First-principles data

We ran DFT-r2SCAN on PuAl3 (space group Pm-3m) and found that its mean density of states in a window of roughly ±0.4 eV centred on EF is 0.901 states/eV per atom and its highest spin moment of any atom is 5.196 μB. We ran LAK on Sb incorporated on the Se sublattice (SbSe) (site 2 of 3) in ZrMoSe3Te (space group P3m1) (1-in-12 replacement) and found that its mean density of states in a window of roughly ±0.4 eV centred on EF is 0.450 states/eV per atom. We ran vdW-DF2 on In4AlGaAs4Sb2 (space group C2/m) and found that its mean density of states in a window of roughly ±0.4 eV centred on EF is 0.477 states/eV per atom. We ran DFT-PBEsol on Rb incorporated on the Ba sublattice (RbBa) in Ba2NiSbO6 (space group I4/mmm) (1-in-6 replacement) (remark: doubtful: the average over energy may be far from the value at the Fermi level itself, and can even change the other way) and found that its mean density of states in a window of roughly ±0.4 eV centred on EF is 0.663 states/eV per atom.